Q: What does r²SCAN on r²SCAN+rVV10 geometries give for the adsorbed product of the step O-H* + Hf(MeCp)2Me(OMe) → O-Hf(MeCp)2(OMe)* + CH4 on α-cristobalite SiO$_2$(101) slab with single (Q3) silanols at a coverage of 4.9 nm⁻² (surface concentration Γ = 0.61 nm⁻²) (remark: the product may have lower forms)?
A: The ΔE$_{vac}$ relative to the adsorbate-free surface is -0.86 eV.